Q: What does HSE06 give for the complex formed by aluminum-site lithium and nitrogen-site oxygen (Li_Al–O_N) in AlN (charge 0, spin 1/2, about Cs symmetry, nucleus: N with 3 Al at 1.82 to 1.85 Å and 1 Li at 1.92 Å, 3.31 Å from the atom with the most spin, mean of 2 alike)?
A: The isotropic ¹⁴N hyperfine coupling a is 3.63 MHz, the axial ¹⁴N hyperfine coupling b (A∥ = a + 2b) is 2.31 MHz, the net spin on the atom (in its Voronoi cell) is 0.043 electrons, the net s spin on the atom (in its PAW sphere) is 0.002 electrons and the net p spin on the atom (in its PAW sphere) is 0.030 electrons.